Calculated properties

compound, symmetry, case, method, remark, result
Zn2PBr, -, "selenium substitutional on phosphorus (Se_P) in a sheet, 25% Se doping", revPBE+D3(BJ), doubtful, work function φ 2.61 eV
VMnB2, "Amm2, no. 38", -, MACE-MPA-0 (machine-learned potential), -, average volume per atom 8.6 Å³/atom